Crystal; Space group; System; Method; Remark; Result
Al(CH₃CH(CH₂)CH₃)2Br* decomposition to Al(CH₃CH(CH₂)CH₃)2* + Br* on the Al termination of Al₃Ti(110); -; -; rev-vdW-DF2; this method puts whole depositions too far uphill; reaction energy for separately adsorbed reactants and products -0.06 eV
amorphous InGaZnO4 with 6.9 OH per nm²; -; "surface O atom (bonded to H and 2 Zn, and to Ga of the adsorbate; donating an H bond to Cl; 0.8 Å below the adsorbate-free surface's top heavy atom) beside reacted GaCl3 (split into Cl2Ga (on O) and Cl (on Zn)), coverage 0.86 per nm²"; HSE06 ΔSCF on r²SCAN+rVV10 geometries; "its lab check passed, but had no case like this; one small patch, and a learned potential made the glass; the surface is metastable, as it has a lower form; other products may be lower"; "O 1s BE (vs. E_vac of the adsorbate-free surface, one-point calibration to experiment) 537.19 eV; ΔBE(O 1s) vs. the substrate peak 2.66 eV"
gas-phase reaction Ru(PhEt)(cod) → Ru(PhEt) + cod; -; PhEt: ethylbenzene, cod: 1,5-cyclooctadiene; a collision-limit estimate on ωB97M(2)//PBE0-D3(BJ); "not checked against measurements; far from the other functionals"; "maximum possible log10 k∞ at 200 °C, k∞ in s⁻¹ -23.9; maximum possible log10 k∞ at 300 °C, k∞ in s⁻¹ -16.0; maximum possible log10 k∞ at 400 °C, k∞ in s⁻¹ -10.4"
amorphous indium zinc oxide (1:1 In:Zn) with one O replaced by N; -; at an O site with original bond lengths of 1.97, 1.98 and 2.02 Å (Zn–O) and 2.21 Å (In–O); HSE06 hybrid DFT; "a learned potential made the glass; not checked against measurements, and a related check on crystals missed; a single hole may be bound too weakly; one site in one model"; effective electron–electron correlation energy U -0.21 eV
HfO₂/SiO₂/Si(001); -; "O atom (bonded to 2 Si at 1.62 Å with an angle of 146°; 2.5 Å into the amorphous SiO2 from the Si/SiO2 interface at the channel's upper face) in a stack"; HSE06 ΔSCF; "atoms' shifts narrowly missed their lab check; one small model of the interface"; O 1s core-level shift (CLS) from the average BE inside the amorphous SiO₂ covering the channel's upper face 0.00 eV
zinc-blende SiGe; -; carbon atom occupying a silicon lattice site next to the silicon vacancy (C_Si–V_Si), atomically ordered alloy, net magnetization 0 μB/cell (q = 0), 1 μB/cell (q = -1); HISS; "the same atoms are lower as another defect; the spin is unsure; such values missed their lab check"; "vertical emission energy for recombination of a conduction band electron with the defect in charge state 0 0.52 eV; vertical optical ionization energy, electron to the conduction band, initial charge state -1 0.81 eV; vertical emission energy for radiative hole capture at charge state -1 0.54 eV; vertical hole photoionization energy of the defect in charge state 0 0.83 eV"
[WO₂(C₂H₄NO₂)(OH)(H₂O)] dissolved in water; -; "distorted octahedral, singlet, ligand bound by 1 O on N and 1 carbonyl O, protonated at amide N; ligand, in any protonation state: acetohydroxamate"; ωB97M-V/SMD//B3LYP-D4 with no outer waters; -; "Wiberg bond order from W to the ligand's O on N 0.56; Wiberg bond order from W to the ligand's carbonyl O 0.34; smallest W–O Wiberg index among the oxo groups 1.63; greatest Wiberg BO of any W–oxo bond 1.67; W–hydroxido Wiberg BO 0.81; W–OH2 Wiberg bond index 0.18"
SiH₄_ads + Cl_ads → SiH₃_ads + HCl_ads over MnP-type RhSi(011) with Si termination (cell axes b < a < c); -; -; rev-vdW-DF2; -; "stretched Si-H bond length in the TS geometry (bond breaking) 1.95 Å; hydrogen-chlorine distance in the activated complex (bond being formed) 1.61 Å; imaginary frequency of the transition state (magnitude, rigid slab) 856 cm⁻¹; Q_ads^TS (Bader, net) -0.31 e; ZPE correction to the forward barrier -0.11 eV"
rock salt Al0.67Sc0.33N with Ge on 18.8% of the cation sites and compensating vacancies on 6.25% of the cation sites; -; stress-free, one quasi-random Al20Sc16Ge9N48 cell; DFT (PBEsol); the same calculation in r2SCAN+rVV10 missed its lab check; energy relative to the wurtzite-type (B4) structure 69.7 meV per formula unit
adsorbed Ni(CH₃N(CH₃)CH₂C(CH₃)O) fragment on the Si-terminated (111) facet of NiSi₂; -; -; optB88-vdW//rev-vdW-DF2; the same calculation in rev-vdW-DF2 missed its lab check; energy of formation from Ni(s), CH₄(g), H₂O(g), NH₃(g) and H₂(g) 2.98 eV
one Pd atom on free-standing pristine graphene, at 2% biaxial tension; -; -; RPBE on r²SCAN+rVV10 geometries; the same calculation in r2SCAN+rVV10 missed its lab check; "maximum binding energy over all sites, relative to the free atom (positive = bound) 0.76 eV; ΔETS for atom permeation, referenced to the gas-phase atom 9.38 eV"
Pca2₁ ZrO₂; -; (101)-oriented film, ε = +1% (biaxial), monodomain, x1 along the long cell axis, x3 along P referenced to fluorite; DFT-LDA; not checked against measurements; "C11 383 GPa; C22 397 GPa; C33 374 GPa; C23 130 GPa; C13 120 GPa; C12 150 GPa"
freestanding Hf₀.₅Zr₀.₅O₂ membrane with (111) faces and 5 cation layers, derived from the centrosymmetric Pbcn polymorph; -; clean film at a biaxial strain of +1.5%, Hf planes alternating with Zr planes, indexed to a 4.9 × 5.7 × 5.2 Å bulk cell; r²SCAN+rVV10; not checked against measurements; "surface energy (mean of both faces, relative to the equally strained crystal) 1.61 J m⁻²; relative energy (unstrained monoclinic P21/c bulk taken as zero) 646.9 meV per cation; ΔE_bulk of the parent crystal at the same strain vs. the strain-free m-phase (P21/c) 147.4 meV per cation; absolute vacuum-level difference between the two surfaces 0.12 eV"
silicon-I; -; substitutional sodium atom (Na_Si); HSE06 hybrid DFT; -; "d_min(Na–Si), q = +1 2.66 Å; off-center displacement of Na (charge state +1) 0.91 Å; d_min(Na–Si), q = 0 2.68 Å; off-center displacement of Na (charge state 0) 1.05 Å; d_min(Na–Si), q = -1 2.70 Å; off-center displacement of Na (charge state -1) 1.10 Å"
Mo substituting for Al at the Σ3 (111)[1-10] symmetric tilt grain boundary in CsCl-type RuAl; -; one solute atom per 0.62 nm²; RPBE; "not checked against measurements; the fracture surfaces are metastable"; ΔW_sep per solute atom (Rice-Wang), solute at the most stable site of either fracture surface, negative for embrittlement -0.62 eV
wurtzite ZnO; P63mc; Se on O's site, charge 0; r2SCAN meta-GGA; such values missed their lab check; "O 1s core-electron binding energy shift ΔCEBE referenced to defect-free bulk (initial-state model, mean of 10 atoms at a distance of 3.3 Å from the defect centre) -0.02 eV; initial-state O 1s core-level binding-energy shift relative to the perfect crystal (single atom 5.2 Å from the defect center, lower value of the 2 inequivalent sites at that distance) -0.05 eV; initial-state O 1s core-level binding energy shift relative to the pristine crystal for an atom 5.2 Å from the defect center (higher value of 2 inequivalent site types at that distance) 0.08 eV"
reaction [VOF(OH)(H₂O)₃]⁺ ⇌ [VOF(OH)₂] + 2 H₂O + H⁺ in aqueous solution; -; -; PBE0-D3(BJ)/SMD//B3LYP-D4 with 12 explicit outer waters; "the same calculation in ωB97M-V/SMD missed its lab check; the method's mean absolute error on like measurements is 2.2 log units; a species often fell apart among outer waters"; pK_a at 25 °C -5.0
a-In-Ga-O (cation ratio In:Ga = 1:1); -; "O atom (bonded to 3 Ga; 2.65 Å from the defect) at interstitial H (charge +1; as a hydroxyl; nearest metals Ga at 2.3 Å, Ga at 2.3 Å, Ga at 2.5 Å, Ga at 2.9 Å and In at 3.2 Å)"; HSE06 on r²SCAN geometries; "such values missed their lab check; a learned potential made the glass"; nuclear quadrupole coupling constant C_Q of ¹⁷O 5.73 MHz
substitutional Sn at a site 1.8 Å below the Rh(100) surface; -; -; rev-vdW-DF2; -; "Δz of Sn from the topmost clean-surface atoms (positive outward) -1.78 Å; off-center displacement of Sn 0.05 Å; closest tin–rhodium contact distance 2.69 Å; atoms-in-molecules (AIM) charge of tin 0.91 e; maximum host-atom displacement Δr_max 0.09 Å"
non-crystalline In–Ga–Zn oxide with [In]:[Ga]:[Zn] = 5:1:3; -; "O atom (bonded to 1 In, 1 Ga and 2 Zn; 2.55 Å from the defect) at an O vacancy holding one H (charge +1; as H on metal; the missing O was bonded to 3 In and 1 Ga; nearest metals Ga at 1.8 Å, In at 2.2 Å, In at 2.3 Å, In at 2.3 Å and In at 3.4 Å)"; HSE06 on r²SCAN geometries; "such values missed their lab check; a learned potential made the glass"; nuclear quadrupole coupling constant C_Q of ¹⁷O 2.95 MHz
amorphous SiO2 with 4.1 OH per nm²; -; "reaction O-H* + HfCpCl3 → O-HfCl3* + CpH (HfCpCl3 = trichloro(cyclopentadienyl)hafnium) at a full inhibitor layer of (dimethylamino)trimethylsilane (bound by SiMe3(NMe2) + H* → SiC3H9* + C2H7N; 2.8 per nm²), 1.45 nm² cell"; r²SCAN+rVV10; "not checked against measurements; a higher saddle may lie on the way; one patch of a glass that a learned potential made; the slab has a lower form"; "ΔETS (vs. separated reactants) 2.27 eV; reaction barrier from the adsorbed state 2.84 eV; increase in TS energy caused by the inhibitor, relative to the uninhibited surface, each at its best site 2.29 eV"
θ-Al2O3; C2/m; Li migration by the interstitial mechanism, path: the lowest for long-range travel along one line, charge +1; HSE06 hybrid DFT; not checked against measurements; "migration energy 0.38 eV; activation volume for migration (positive when the barrier increases with pressure) 0.8 Å3; strain derivative of the migration barrier for biaxial strain in the (001) plane (tensile positive) -32 meV/%; change in migration barrier per unit tensile strain, uniaxial stress along [100] -20 meV/%"
gas-phase dissociative electron attachment e⁻ + AlMe2(NH3) → AlMe(NH3) + CH3⁻; -; -; B2GP-PLYP-D3(BJ)//ωB97X-D3(BJ); not checked against measurements; thermochemical onset at 0 K 2.32 eV
Mo(110)-(2×1) with 0.5 ML of O in threefold hollow sites; -; "O atom (in C2H5O; bonded to C, and to 3 Mo of the surface) of reacted SiMe3(OEt) (split into C3H9Si (on O) and C2H5O (on Mo)), coverage = 0.89/nm2"; r²SCAN+rVV10; other products may be lower; "bond distance R(O–C) 1.45 Å; shortest O(adsorbate)–Mo(surface) bond length 2.11 Å; d_max(O–Mo_surf) 2.22 Å; vertical distance above the highest heavy atom of the adsorbate-free surface 0.3 Å"
aqueous cleavage of the Si-O bond of Si(C2H5)(OH)2-OSiH3 (a cluster model of a low-k film or a silane's monolayer) by water; -; 3 additional explicit water molecules, pure water, associative mechanism; LC-ωPBE-D3(BJ)/SMD//B3LYP-D4; "this method missed its lab check; in ωB97M-V/SMD it lies below a neighboring minimum, so is no barrier from that side"; "free energy of activation from the separated reactants to the first transition state at 25 °C (Si–O bond formation with 2 hydrogen transfers) 105.0 kJ mol⁻¹; free energy of the second transition state (Si–O bond breaking and hydrogen transfer) with respect to the isolated reactants at 25 °C 107.0 kJ mol⁻¹"
lone S ad-atom on Pt(111); -; -; RPBE; not checked against measurements; adatom adsorption energy, E_ads = E(slab+atom) − E(slab) − E(atom) -4.672 eV
gaseous SnCl4(PMe3); -; name: tetrachloro(trimethylphosphine)tin; binary-encounter-Bethe (BEB) theory on Hartree-Fock orbitals with an ωB97M-V threshold; not checked against measurements; "peak electron-impact total ionization cross section (TICS) 26.8 Å²; position of the maximum in the electron ionisation cross-section 70 eV"
gas-phase reaction Si(OCH3)3(CH2CH2CH3) + Si(OH)(CH3)(OSiH3)2 → Si(CH3)(OSiH3)2(OSi(OCH3)2(CH2CH2CH3)) + CH3OH; -; "second reactant: a molecular model of a silanol beside a methyl; surface modeled: a low-k organosilicate"; transition-state theory with Eckart tunneling on ωB97M-V//ωB97X-D3(BJ); not checked against measurements; "log₁₀ of the second-order rate constant (cm³ molecule⁻¹ s⁻¹) in the infinite-pressure limit at 100 °C -26.2; log₁₀ of the second-order rate constant (cm³ molecule⁻¹ s⁻¹) in the infinite-pressure limit at 200 °C -24.6; log₁₀ of the second-order rate constant (cm³ molecule⁻¹ s⁻¹) in the infinite-pressure limit at 300 °C -23.5; log₁₀ of the second-order rate constant (cm³ molecule⁻¹ s⁻¹) in the infinite-pressure limit at 400 °C -22.7"
H–Ge(100)(2×1) with one Ge–H bond per dimer atom; -; band of the Ge-H stretch of GeH bonded to three Ge (3 modes per cell) at the reacting site before the step Ge-H* + MoO2Cl2 → Ge-MoO2Cl* + HCl, supercell cross-section 1.3 nm²; r²SCAN+rVV10; -; "lowest harmonic frequency in the band 2055 cm⁻¹; harmonic wavenumber of the highest mode in the band 2061 cm⁻¹"
β-silicon nitride; P6₃/m; germanium atom occupying a silicon lattice site next to oxygen at an interstitial site (Ge_Si–Oᵢ), charge -1, spin 1/2, about C1 symmetry, nucleus: N with 3 Si at 1.73 to 1.75 Å, 4.88 Å from the atom with the most spin; HSE06 hybrid DFT; this charge is never the stable one; "isotropic part of the nitrogen-14 hyperfine tensor 1.13 MHz; b(¹⁴N) in A∥ = a + 2b 0.46 MHz; CQ(¹⁴N) -2.50 MHz; quadrupole asymmetry parameter 0.05; N↑ − N↓ in the atom's Voronoi cell 0.007 electrons; p-projected spin magnetization within the atom's PAW sphere 0.005 electrons"
reaction CH* → C* + H* on Ni-terminated δ-Ni2Si(100) (axes b < a < c); -; -; rev-vdW-DF2; this method missed its lab check; barrier height from the adsorbed reactant to the transition state 1.14 eV
Ir_6 cluster on 1L-MoTe₂; -; adsorption only, no surface reaction; DFT (PBEsol); "the same calculation in r2SCAN+rVV10 missed its lab check; rests on an intact structure that is metastable against reacting with the surface; the flat form isn't level"; energy of the heaped or upright form less the flat-lying form -1.17 eV